Within RPBE on rescaled r²SCAN geometries, F trapped at a vacancy of B in HfB2 (P6/mmm) (F next to 3 Hf and 4 B) (remark: not checked against measurements) is found to have a binding energy Eb between the vacancy and the F interstitial (zero-point vibrations omitted, positive if binding is favourable) of 3.12 eV and an energy released when the vacancy captures an interstitial F atom (positive if exothermic, with r²SCAN zero-point correction) of 3.12 eV.
F bound to the Nb vacancy in niobium diboride (NbB2) (P6/mmm) (F next to 1 B, host B displaced off the lattice sites) was studied in PBEsol on rescaled r²SCAN geometries (remark: not checked against measurements; the real crystal is probably full of vacancies, unlike this ideal one), where its binding energy Eb between the vacancy and the F interstitial (zero-point vibrations omitted, positive if binding is favourable) equals 3.61 eV and its energy released when the vacancy captures an interstitial F atom (positive if exothermic, with r²SCAN zero-point correction) equals 3.61 eV.
F bound to the B vacancy in zirconium diboride (ZrB2) (P6/mmm) (F next to 3 Zr and 4 B) was studied in r2SCAN (remark: not checked against measurements), where its binding energy Eb between the vacancy and the F interstitial (zero-point vibrations omitted, positive if binding is favourable) equals 3.35 eV and its interstitial F–vacancy binding energy including zero-point energy (positive = attractive) equals 3.36 eV.